Simulation summary

When BaTiO3 (perovskite) ((110) film clamped to the lattice of SrRuO3, space group Amm2, pseudocubic axes a ≤ b) is calculated with PBEsol (remark: not checked against measurements), the mean polar off-centring of titanium along the a axis is 0.108 Å, the site-averaged Ti polar displacement δb is 0.108 Å and the average polar shift of Ti in the c direction is 0.000 Å.
When rutile TiO2 codoped with 1 Bi_Ti and 1 F_O per 8 f.u. (lowest-energy arrangement identified, zero stress, space group Cm (No. 8), axes of the ideal rutile cell with a ≤ b) is calculated with r2SCAN+rVV10 (remark: not checked against measurements; undoped rutile TiO2 comes out much too soft; includes local shifts around the defects), the mean polar off-centring of titanium along the a axis is 0.020 Å, the site-averaged Ti polar displacement δb is 0.020 Å, the average polar shift of Ti in the c direction is 0.004 Å and the ionic polarization P_ion (nominal charges) is 2.8 μC cm⁻².
We ran LDA on rutile TiO2 with 1 Al for Ti and 1 interstitial H in 8 formula units (lowest arrangement found, (101) film clamped to the lattice of SnO2, space group P1, the ideal rutile cell's axes) (remark: not checked against measurements; for one orientation of the dopants; undoped rutile TiO2 comes out much too soft; includes local shifts around the defects) and found that its mean polar off-centring of titanium along the a axis is 0.008 Å, its site-averaged Ti polar displacement δb is 0.110 Å and its average polar shift of Ti in the c direction is 0.060 Å.
We ran r2SCAN+rVV10 on a periodic stack of TiO2 and HfO2 (110) layers sharing one rutile lattice (alternating layers 3 and 1 cation planes thick, no external stress, space group Pm, ideal rutile setting with a ≤ b) (remark: not checked against measurements; the rutile cell can't hold a distortion that may lower it; undoped rutile TiO2 comes out much too soft) and found that its mean polar off-centring of titanium along the a axis is 0.035 Å, its site-averaged Ti polar displacement δb is 0.035 Å and its average polar shift of Ti in the c direction is 0.016 Å.
When a (110)-oriented SrTiO3/LaScO3 perovskite superlattice (alternating slabs 1 and 1 cation planes thick, cell and ions relaxed without stress, sp. gr. P21, pseudocubic axes ordered a ≤ b) is calculated with PBEsol (remark: not checked against measurements; omits the quantum motion that keeps real SrTiO3 non-polar), the mean polar off-centring of titanium along the a axis is 0.000 Å, the site-averaged Ti polar displacement δb is 0.000 Å and the average polar shift of Ti in the c direction is 0.123 Å.
When rutile-structured TiO2 with Ti-site co-substitution of 1 Al and 1 Sb per 16-f.u. supercell (lowest arrangement found, stress-free, space group Fmm2, the ideal rutile cell's axes a ≤ b) is calculated with PBEsol (remark: not checked against measurements; undoped rutile TiO2 comes out much too soft; includes local shifts around the defects), the mean polar off-centring of titanium along the a axis is 0.000 Å, the site-averaged Ti polar displacement δb is 0.000 Å and the average polar shift of Ti in the c direction is 0.008 Å.
We ran PBEsol on anatase TiO2 with 1 Be for Ti and 2 F for O in 16 formula units (lowest arrangement found, stress-free, space group P1, the ideal anatase cell's axes a ≤ b) (remark: not checked against measurements; includes local shifts around the defects) and found that its mean polar off-centring of titanium along the a axis is 0.002 Å, its site-averaged Ti polar displacement δb is 0.010 Å and its average polar shift of Ti in the c direction is 0.010 Å.
We ran LDA on rutile TiO2 codoped with 1 Sb_Ti and 1 N_O per 8 f.u. (stress-free orthorhombic cell (Imm2), most stable ordering examined, axes of the rutile prototype with a ≤ b) (remark: not checked against measurements; functionals disagree on how polar it is; undoped rutile TiO2 comes out much too soft; includes local shifts around the defects) and found that its mean polar off-centring of titanium along the a axis is 0.001 Å, its site-averaged Ti polar displacement δb is 0.001 Å, its average polar shift of Ti in the c direction is 0.000 Å and its ionic polarization P_ion (nominal charges) is 0.3 μC cm⁻².
When a rutile cell of 8 TiO2 formula units with 2 Ti replaced with La and 1 O atom removed (lowest-energy configuration found, (101) film coherently strained to SnO2, space group P1, ideal rutile axes) is calculated with LDA (remark: not checked against measurements; the rutile cell is probably only metastable; the rutile cell is partly reconstructed; for one orientation of the dopants; undoped rutile TiO2 comes out much too soft; includes local shifts around the defects), the mean polar off-centring of titanium along the a axis is 0.014 Å, the site-averaged Ti polar displacement δb is 0.011 Å, the average polar shift of Ti in the c direction is 0.061 Å and the ionic polarization P_ion (nominal charges) is 11.5 μC cm⁻².
When perovskite SrTiO3 ((001) film clamped to the lattice of SrIrO3, space group Ima2, pseudocubic axes a ≤ b) is calculated with LDA (remark: not checked against measurements; its symmetry isn't settled; omits the quantum motion that keeps real SrTiO3 non-polar), the mean polar off-centring of titanium along the a axis is 0.068 Å, the site-averaged Ti polar displacement δb is 0.068 Å and the average polar shift of Ti in the c direction is 0.000 Å.
We ran r2SCAN+rVV10 on TiO2 (anatase, 8 f.u. cell, 5 Ge in place of Ti) (single SQS, zero stress, space group P2, ideal anatase axes with a ≤ b) (remark: not checked against measurements; includes local shifts around the defects) and found that its mean polar off-centring of titanium along the a axis is 0.001 Å, its site-averaged Ti polar displacement δb is 0.001 Å, its average polar shift of Ti in the c direction is 0.000 Å and its ionic polarization P_ion (nominal charges) is 0.0 μC cm⁻².
We ran r2SCAN+rVV10 on anatase TiO2 with 1 Sc for Ti and 1 V for Ti in 16 formula units (lowest arrangement found, stress-free, space group P1, the ideal anatase cell's axes a ≤ b) (remark: not checked against measurements; includes local shifts around the defects) and found that its mean polar off-centring of titanium along the a axis is 0.007 Å, its site-averaged Ti polar displacement δb is 0.003 Å and its average polar shift of Ti in the c direction is 0.001 Å.
When anatase-phase TiO2 with 1 Al substituted for Ti and 1 Li inserted interstitially in a cell of 16 formula units (lowest in energy of the arrangements tried, cell shape and volume relaxed, space group C2, parent anatase cell axes with a ≤ b) is calculated with r2SCAN+rVV10 (remark: not checked against measurements; includes local shifts around the defects), the mean polar off-centring of titanium along the a axis is 0.005 Å, the site-averaged Ti polar displacement δb is 0.005 Å, the average polar shift of Ti in the c direction is 0.000 Å and the ionic polarization P_ion (nominal charges) is 0.9 μC cm⁻².
When a rutile cell of 16 TiO2 formula units with 1 Ti replaced with Zn and 1 O atom removed (lowest-energy arrangement identified, zero stress, space group Cm (No. 8), axes of the ideal rutile cell with a ≤ b) is calculated with r2SCAN+rVV10 (remark: not checked against measurements; undoped rutile TiO2 comes out much too soft; includes local shifts around the defects), the mean polar off-centring of titanium along the a axis is 0.022 Å, the site-averaged Ti polar displacement δb is 0.022 Å and the average polar shift of Ti in the c direction is 0.044 Å.
We ran LDA on rutile TiO2 with 2 Ti replaced by Ce in a supercell of 8 formula units (one special quasirandom structure, relaxed to zero stress, P1, a ≤ b in the ideal rutile setting) (remark: not checked against measurements; the rutile cell is partly reconstructed; undoped rutile TiO2 comes out much too soft; includes local shifts around the defects) and found that its mean polar off-centring of titanium along the a axis is 0.054 Å, its site-averaged Ti polar displacement δb is 0.052 Å and its average polar shift of Ti in the c direction is 0.021 Å.
When rutile TiO2 with 1 Ti replaced by V and 1 O by N in a supercell of 8 formula units (lowest-energy arrangement identified, zero stress, space group Cm (No. 8), axes of the ideal rutile cell with a ≤ b) is calculated with LDA (remark: not checked against measurements; undoped rutile TiO2 comes out much too soft; includes local shifts around the defects), the mean polar off-centring of titanium along the a axis is 0.002 Å, the site-averaged Ti polar displacement δb is 0.002 Å and the average polar shift of Ti in the c direction is 0.064 Å.